Computed values

reaction Hf(MeCp)(NH)* → Hf(MeCp)N* + H* on Hf/N-terminated HfN(100) / optB88-vdW//rev-vdW-DF2 (remark: this method puts whole depositions too far uphill) / reaction energy with each species adsorbed separately 0.40 eV
HCOOH(ads) → CHOH(ads) + O(ads) on Ru(0001) at a CH2CHCHCH2 precoverage of 2.0 nm⁻², slab cell with a surface area of 1.02 nm² / r²SCAN+rVV10//rev-vdW-DF2 (remark: the same calculation in rev-vdW-DF2 missed its lab check on clean surfaces' barriers) / activation barrier relative to the adsorbed reactant 0.77 eV / change in transition-state energy from the clean surface, with both energies relative to the gas 0.26 eV
amorphous multicomponent oxide with In, Ga and Zn cations in a mole ratio of 1:3:6, O atom (bonded to 1 Ga and 3 Zn; 2.91 Å from the defect) at an O vacancy (charge +2; the missing O was bonded to 1 Ga and 3 Zn; nearest metals Ga at 2.0 Å, Zn at 2.1 Å, Zn at 2.7 Å, Zn at 2.8 Å and Ga at 3.4 Å) / r2SCAN (remark: not checked against measurements; a learned potential made the glass; without the cell's charged background, about 0.2 eV higher per unit of positive charge; with the core hole its sign may differ) / O 1s XPS binding energy shift (initial-state approximation) referenced to the mean of all O sites in the defect-free film 0.01 eV / change in the atom's initial-state O 1s binding energy on introducing the defect 0.45 eV
amorphous multicomponent oxide with In, Ga and Zn cations in a mole ratio of 1:4:1, Ga atom (bonded to 5 O at 1.85 to 2.06 Å), undefected host, quenched structure no. 8 / r2SCAN (remark: such values missed their lab check; a learned potential made the glass) / ⁷¹Ga quadrupole coupling C_Q (eQV_zz/h) -20.3 MHz / quadrupole asymmetry parameter η 0.54
(101) surface of α-cristobalite SiO2 with 4.9 Q³ silanols/nm², band of the O-H stretch of OH bonded to Si (one mode per cell) at the reacting site after the step O-H* + SiMe3(OMe) → O-SiMe2(OMe)* + CH4, 1.6 nm² per periodic cell / PBEsol (remark: such values missed their lab check in r2SCAN+rVV10; the product may have lower forms) / harmonic frequency ω 3622 cm^-1
wurtzite GaN (P63mc), Fe on Ga's site next to Li on Ga's site, charge -2, spin 5/2, about Cs symmetry, nucleus: Fe with 4 N at 1.88 to 2.02 Å, part of the defect and with the most spin / PBEsol on HSE06 geometries / Voronoi spin population of the atom 3.796 electrons
interstitial H atom near the interface of a SiO2 layer on Ge(001), 1.0 Å into the amorphous SiO2 from interface 2, bonded to 1 O at charge +1, bonded to 1 O at charge -1, Fermi level at the VBM of Ge, against H2 molecules / HISS (remark: one site in one model; includes a wider rearrangement of the stack; the H stays a proton, with its electrons on the stack's own atoms; not checked against measurements) / ΔE_f, charge state -1 1.47 eV
zircon-type hafnium(IV) silicate, complex of P at the Si position and Al at the Si position (P_Si–Al_Si), charge -1, spin 1/2, about C1 symmetry, nucleus: P with 4 O at 1.60 to 1.69 Å, part of the defect and with the most spin / r²SCAN on HSE06 geometries (remark: this charge is never the stable one) / Voronoi spin population of the atom 0.478 electrons
bare TiN(100), surface Ti atom (bonded to 5 N, and to C of the adsorbate; level with the adsorbate-free surface's top heavy atom) beside intact adsorbed CF3, coverage 0.86 per nm² / PBEsol ΔSCF on r²SCAN+rVV10 geometries (remark: its lab check passed, but had no case like this) / Ti 2p3/2 CLS relative to the substrate component 0.11 eV
*MoCl4 + *Si → *MoCl3 + *SiCl on MoSi2(110), tetragonal, Mo/Si-terminated / optB88-vdW//rev-vdW-DF2 (remark: this method puts whole depositions too far uphill) / reaction energy with each species adsorbed separately 0.79 eV
tetragonal SrTiO3(001) (SrO termination), clean at the outset, carrying 2.5 adsorbed HF per nm², removal of one surface atom as H2O(g), 1.21 nm² slab cell / HSE06//r²SCAN+rVV10 (remark: not checked against measurements; an upper bound) / E_removal (easiest site found, any ligands from the surface) 1.59 eV
polar orthorhombic (Pca21) HfO2 with Lu on 6.25% of the cation sites and compensating vacancies on 1.56% of the O sites, (001) film at +2% biaxial strain, one quasi-random Hf30Lu2O63 cell, single domain, axis 1 the long one and 3 along the polarization as counted from fluorite / r2SCAN (remark: not checked against measurements) / C44 84 GPa / C55 59 GPa / C66 98 GPa
O at the Σ5 (210)[001] symmetric tilt grain boundary in fcc Ag, most stable interstitial site, one solute atom per 0.75 nm² / r2SCAN (remark: this method missed its lab check) / segregation energy from interstitial solution in bulk silver (negative when the solute is bound) -0.57 eV
the aqueous cleavage of the Hf-O bond of Hf(OH)3-OHf(OH)3 (a cluster model of HfO2) by oxalic acid, 3 further explicit waters, etchant at 1 mol/L, a path on which the metal first binds the new group / PBE0-D3(BJ)/SMD//B3LYP-D4 (remark: this method missed its lab check; the change with temperature is unreliable; the metal has fewer neighbors than in many solids, so may react far more easily than its film; the metal may hold too few waters; ωB97M-V's barriers on metals are below measured ones; forms with a further bridge, which can be much lower, were left out) / log10 k (Eyring, per bond, k in s⁻¹, 80 °C, 1 M etchant) 4.1
InAlP2 (P-4m2, #115), Pt at the Al position (Pt_Al) / r²SCAN with HSE06 band edges / lowest thermodynamically stable charge state -2 e
bare Pt(111), reaction Me* → CH2* + H* (ligand's decomposition on a metal; following CH4 → Me* + H), 1.07 nm² cell / RPBE//r²SCAN+rVV10 (remark: not checked against measurements; its electronic state is in doubt) / ΔE_rxn 0.34 eV
c-BN, Zn replacing B, μ_tot(q = 0) = 1 μB, μ_tot(q = -1) = 0 μB / HSE06 + one-dimensional multiphonon theory (remark: from an extrapolated curve; near or past the s-wave limit, so it only shows fast capture; such values missed their lab check badly, and real capture can be far faster) / hole capture cross section by direct multiphonon emission at 300 K for the defect in charge state -1 3.3e-14 cm² / hole capture cross section by direct multiphonon emission at 150 K for the defect in charge state -1 6.4e-14 cm² / hole capture cross section by direct multiphonon emission at 450 K for the defect in charge state -1 2.4e-14 cm² / direct multiphonon hole capture coefficient at 300 K for the defect in charge state -1 3.8e-07 cm³/s / apparent activation energy E_σ for hole capture at charge -1, from the cross-section near 300 K -0.02 eV
4H-carborundum (P63mc, #186), complex of the N interstitial and a Si antisite on the C site (N_i–Si_C), 4H polytype, charge +1, C1 symmetry, local vibrational mode: the 2nd highest of 5, in a phonon gap / r2SCAN (remark: its lab check passed, but had no case like this) / harmonic frequency ω 709 cm^-1 / harmonic LVM frequency ω with ³⁰Si instead of ²⁸Si as the defect Si atom 706 cm^-1 / harmonic wavenumber for ¹²C → ¹³C isotopic substitution at a site 2.10 Å from the Si atom of the defect 704 cm^-1
bare Co(0001) surface, O atom (bonded to 2 O) of intact adsorbed O3, coverage 1.19 × 10¹⁴ cm⁻² / r²SCAN ΔSCF on r²SCAN+rVV10 geometries (remark: not checked against measurements; at best metastable, as a reacted form is lower) / core-level O 1s binding-energy shift (relative to O bonded to 2 O in gaseous O3, after adding the adsorbate-free surface's work function) -9.69 eV / initial-state part of the O 1s shift (relative to O bonded to 2 O in gaseous O3, after adding the adsorbate-free surface's work function) -4.43 eV / final-state (screening) part of the O 1s shift (relative to O bonded to 2 O in gaseous O3, after adding the adsorbate-free surface's work function) -5.26 eV
monoclinic zirconium(IV) oxide, complex of an O vacancy and Sc at the Zr position (V_O–Sc_Zr), charge +1, on the O site with 3 Zr at 2.05 to 2.16 Å, atom: O with 2 Zr at 2.01 to 2.12 Å and 1 Sc at 2.14 Å, 2.1 Å from the defect / HSE06 ΔSCF on r²SCAN geometries (remark: such values missed their lab check) / O 1s core-level shift relative to the same site in the perfect crystal 0.21 eV / O 1s core-level shift with respect to the site-averaged pristine bulk value -0.04 eV
aqueous H3O⁺-assisted hydrolysis of the B-N bond of the B(NH2)2-NHB(NH2)2 cluster, a model of boron nitride, with 3 extra explicit water molecules and 1 M etchant, via an associative route / ωB97M-V/C-PCM//B3LYP-D4 (remark: this method missed its lab check; probably overstates the barrier, as another protonated group would leave first) / activation free energy at 25 °C (largest rise from the reactants or any earlier minimum) 55.4 kJ/mol / log10 k (Eyring, per bond, k in s⁻¹, 25 °C, 1 M etchant) 3.1
pristine Cu(111) surface, reaction TaCl5 → TaCl4* + Cl* (dissociative adsorption), in-plane supercell area 0.88 nm² / rev-vdW-DF2//r²SCAN+rVV10 (remark: r2SCAN+rVV10 missed its lab check on barriers) / E_a from the adsorbed state 0.23 eV / E_TS − E(separated reactants) -0.76 eV / reverse barrier height E_b,rev 0.36 eV / overall activation energy, largest rise from any state to a later one 0.23 eV
Si–Si bond of the Si cluster Si(SiH3)3–SiH3 oxidized by aqueous H2O2 in the presence of F⁻, 3 additional explicit water molecules, 1 M preassociated etchant, stepwise oxidation / r²SCAN-D4/SMD//B3LYP-D4 (remark: this method missed its lab check) / ΔG_RC relative to isolated reactants (T = 25 °C) 23.3 kJ/mol / G_rel of the intermediate (bond cleaved without replacement, T = 25 °C, isolated reactants as zero) 42.6 kJ/mol / Gibbs energy of the second transition state relative to the separated reactants (2 Si-O bonds form, O-O breaks and H transfer, 25 °C) 64.9 kJ/mol / relative free energy of the product complex (PC) at 25 °C, with the sum of the isolated reactants set to zero -436.6 kJ/mol
Ti-for-Al substitution at the CSL interface of NiAl(110) and 3C-SiC(111) (Si-terminated), solute coverage 1 atom per 1.16 nm², 10:14 coincidence cell, 10.9° rotation, SiC strained 1.4% and -0.6% / r2SCAN (remark: not checked against measurements; an idealized interface, with no sites tried inside the SiC) / solute segregation energy to the energetically preferred site from a substitutional site in bulk NiAl (negative if bound) -0.49 eV